First-principles data

We ran rev-vdW-DF2 on the band of the torsion of SH bonded to Mo (one mode per cell) at the reacting site after the step O-MoCl4* + H2S → O-MoCl3(SH)* + HCl (earlier: MoCl5 binds at O-H and loses Cl as HCl) on α-cristobalite SiO$_{2}$(101) with a single-silanol density of 4.9 nm⁻² (1.6 nm² surface cell) (remark: such values missed their lab check in r2SCAN+rVV10; the product may have lower forms) and found that its ν̃_harm is 420 cm⁻¹.